Computed values

Task: estimate the rev-vdW-DF2 result for the reaction Ru(Me-amd)2(CO)2* → Ru(Me-amd)(CO)2* + Me-amd* on Ru(0001) (Me-amd: N,N'-dimethylacetamidinate) (remark: this method missed its lab check; DFT didn't follow the whole path).
Answer: activation energy from the adsorbed reactant 0.33 eV and transition-state energy relative to the gas-phase reactant -4.39 eV

Task: estimate the rev-vdW-DF2 result for the reaction Ta((CH3)3CN)(HN(CH3)2)(N(CH3)2)2(NH2)* → Ta((CH3)3CN)(N(CH3)2)2(NH2)* + HN(CH3)2* on N-terminated ε-TaN(10-11) (remark: this method missed its lab check; the barrier may be too low, as DFT didn't follow the whole path).
Answer: activation energy from the adsorbed reactant 0.01 eV

Task: estimate the RPBE//rev-vdW-DF2 result for the reaction CH2C* → CH2* + C* on Si-terminated tetragonal MoSi2(112) (remark: the surface itself rearranges; the saddle has no imaginary mode on a rigid slab).
Answer: activation energy from the adsorbed reactant 1.33 eV

Task: estimate the optB88-vdW//rev-vdW-DF2 result for the reaction (CH3)2NNH2* → N(CH3)2* + NH2* on Mo(110) precovered with 10.7 CO per nm² (1.12 nm² cell) (remark: the same calculation in rev-vdW-DF2 missed its lab check on clean surfaces' barriers).
Answer: activation energy from the adsorbed reactant 0.85 eV and coverage-induced shift of the transition-state energy from its clean-surface value, both relative to the gas phase 1.49 eV

Task: estimate the optB88-vdW//rev-vdW-DF2 result for the loss of one F atom from adsorbed Al(CH₃)F₂ to the Pt(111) surface, leaving Al(CH₃)F* and F* (remark: the same calculation in rev-vdW-DF2 missed its lab check; a bond is so stretched that an adsorbate may be little more than its pieces; the top lies below the separated reactants or products).
Answer: activation energy from the adsorbed reactant 1.43 eV

Q: What does rev-vdW-DF2 give for the ligand-loss step in which adsorbed Cu(CH₃NC(CH₃)NCH₂) sheds its CH₃NC(CH₃)NCH₂ ligand, which stays adsorbed, leaving Cu*, on η2-CuAl(001) terminated by both Al and Cu (axes b < c < a) (remark: this method missed its lab check)?
A: The activation energy from the adsorbed reactant is 0.64 eV.

Q: What does RPBE//rev-vdW-DF2 give for the Ir(CH₂CHCH₂)(CO)* fragmentation step giving Ir(CH₂CHCH₂)* + CO* on an Ir(100) slab?
A: The activation energy from the adsorbed reactant is 0.01 eV.

Task: estimate the rev-vdW-DF2 result for the reaction CF2CCHC(CF2)O* → CFCCHC(CF2)O* + F* on Al/Cu-terminated θ-CuAl2(101) (remark: this method missed its lab check).
Answer: activation energy from the adsorbed reactant 0.41 eV

Q: What does rev-vdW-DF2 give for the reaction Ru(Cp)* → Ru* + (Cp)* on Al-terminated RuAl(100) precovered with 7.4 Al per nm² (slab area 1.07 × 10⁻¹⁴ cm² per cell) (remark: this method missed its lab check on clean surfaces' barriers; DFT didn't follow the whole path)?
A: The activation energy from the adsorbed reactant is 2.07 eV and the Ea,rev (from separately adsorbed products) is 0.38 eV.

Q: What does rev-vdW-DF2 give for the reaction CHNH* → HCN* + H* on Al-terminated NiAl(100) (remark: this method missed its lab check)?
A: The activation energy from the adsorbed reactant is 2.07 eV.

Task: estimate the rev-vdW-DF2 result for the reaction CH* → C* + H* on Rh(211) precovered with 5.6 C per nm² (1.07 nm² cell) (remark: this method missed its lab check on clean surfaces' barriers; the layer rearranges into a lower form than its reference; the layer has a lower arrangement that the search missed; the surface itself rearranges; counts from the reactant's rearranged layer).
Answer: activation energy from the adsorbed reactant 1.22 eV and Ea,rev (from separately adsorbed products) 0.85 eV

Task: estimate the RPBE//rev-vdW-DF2 result for the reaction NiCp2* → Ni(cyclo[CCHCHCHCH])(Cp)* + H* on Ni/Si-terminated NiSi(111) precovered with 5.2 Cl per nm² (slab area 1.54 × 10⁻¹⁴ cm² per cell) (remark: the layer rearranges into a higher form than its reference, and a lower one may exist; the search may have missed a lower arrangement of the layer; the reactant is unbound in this method, so this means little).
Answer: activation energy from the adsorbed reactant 1.20 eV